ScIn2Ga4AlAs8 (space group Pm) was studied in PBEsol, where its energy of mixing ΔE_mix (reference states: In3Ga4AlAs8 and Sc3Ga4AlAs8, both in space group Pm) equals 2.889 meV/atom.